LiPdGa2 [Fm-3m], 10 GPa by MS2 -> computed band gap Eg 0.00 eV
InGaScAlO6 [R3] by WC -> computed band gap Eg 2.88 eV
Fe2ScIn3S8 [R-3m], (0001) plane strained biaxially by +1.5% by SevenNet-l3i5 (machine-learned potential) -> strain energy Es 2.972 meV per atom, mean in-plane stress (negative in compression) 1.468 GPa
α-WP2, under uniaxial strain of +2% in the [001] direction by GGA-PBE -> density of electronic states g(E) within roughly 0.2 eV on either side of the Fermi level 0.273 states/eV per atom, strain energy Es 5.267 meV per atom, σ (uniaxial, tension positive) 5.732 GPa
CuZn6O7 [R3m] by MACE-MPA-0 (machine-learned potential) -> polycrystalline shear modulus in the Voigt-Reuss-Hill approximation 35.05 GPa, aggregate Young's modulus Y (VRH) 96.28 GPa, C11 193.1 GPa, C12 103.8 GPa, C13 85.94 GPa, C33 203.8 GPa
Ge3Bi2Se3Te3 [C2/m] by SevenNet-l3i5 (machine-learned potential) -> formation energy -0.16 eV atom⁻¹
YScSi2O7 [C2], (001) plane strained biaxially by +3.6% by HSE03 -> computed direct gap Eg,dir 6.057 eV
2H-CrSe2 by r2SCAN+rVV10 -> E − E_1T 217.9 meV per atom
Pb2FeNbO6 [P4/mmm] by WC -> net spin moment 0.42 μ_B/atom
Mg3Cd [Pm-3m] by r2SCAN+rVV10 -> bulk modulus K 45 GPa
BaB6 [Pm-3m], +3% biaxial strain parallel to (111), zero out-of-plane strain by AM05 (remark: without LO-TO splitting) -> highest optical phonon frequency at Γ 1044 1/cm
CoNiSi [F-43m] by LDA -> net spin moment 0.26 μ_B/atom
La3Si2N3O4 [Immm] by PBE0 -> computed band gap Eg 2.87 eV
TaReS2Te2 [P3m1] by optB88-vdW -> average volume per atom 22.9 Å³ per atom
W3MoTe8 [P-6m2], (0001) plane strained biaxially by -1.5% by r2SCAN+rVV10 -> computed band gap Eg 0.77 eV
Si2GeSn [P3m1], (0001) plane strained biaxially by +2% by SevenNet-0 (machine-learned potential) -> minimum optical phonon frequency ω_min at the Γ point (imaginary modes negative) 63.18 1/cm